HSE06 gives ZrAgBaSbO6 in P4/nmm, no. 129 a computed bandgap energy of 4.3 eV.

HSE06 predicts that ErPrO3 in Pnma, no. 62 (remark: 4f levels left out) has a computed bandgap energy of 6.3 eV.

r2SCAN gives Ni5Fe3Si in P4/mmm, no. 123 a site magnetic moment (max.) of 3.07 μ_B, a magnetization of 1.19 T, an absolute spin polarisation at the Fermi level of 39 % and an energy change from FM to the most stable non-FM ordering of 5 meV per magnetic atom.

r²SCAN+D4 predicts that HgBiO2Cl(010) in C2/c, no. 15 has a γ_surf of 0.2 J/m2.